DFT-r2SCAN gives CaN2Nb2O4Sr in I4mm (remark: doubtful: the cell and its end members may not have kept one structure) an excess enthalpy over a mechanical mixture of P4mm SrNbNO2 and P4mm CaNbNO2 of 2.039 meV atom⁻¹.